DFT results

- hydroxylated α-cristobalite SiO₂(101) (single silanols, 4.9 OH/nm²), Cl atom (bonded to Nb; Cl-Nb 2.26 Å) of intact adsorbed NbCl5, areal coverage of 0.61 per square nanometer: PBEsol ΔSCF on r²SCAN+rVV10 geometries (remark: not checked against measurements) Cl 2p3/2 XPS chemical shift with respect to the Cl atom of gas-phase NbCl₅ that is bound to Nb and lies 2.27 Å from its non-hydrogen neighbour -0.86 eV